Platinum replacing aluminum (Pt(Al)) in w-aluminum nitride (charge -1, spin 1, about Cs symmetry, nucleus: N with 3 Al at 1.82 to 1.85 Å and 1 Pt at 2.17 Å, 2.17 Å from the atom with the most spin, mean of 2 alike) was studied in HSE06 hybrid DFT, where its ¹⁴N isotropic hyperfine coupling constant equals 8.86 MHz, its ¹⁴N anisotropic hyperfine constant b (A∥ = a + 2b) equals 3.83 MHz, its CQ(¹⁴N) equals 2.10 MHz, its quadrupolar asymmetry parameter ηQ equals 0.23, its ∫(ρ↑ − ρ↓) dV over the atom's Voronoi cell equals 0.171 electrons and its atomic s spin population ρs (PAW sphere) equals 0.008 electrons.
Within DD-PBE0 on HSE06 geometries, gold replacing gallium (Au(Ga)) in hexagonal gallium(III) nitride (charge -1, spin 1/2, about C3v symmetry, nucleus: N with 3 Ga at 1.88 to 1.90 Å and 1 Au at 2.22 Å, 2.22 Å from the atom with the most spin, mean of 3 alike) is found to have a ¹⁴N isotropic hyperfine coupling constant of 3.05 MHz, a ¹⁴N anisotropic hyperfine constant b (A∥ = a + 2b) of 3.17 MHz, a CQ(¹⁴N) of 0.59 MHz and a ∫(ρ↑ − ρ↓) dV over the atom's Voronoi cell of 0.059 electrons.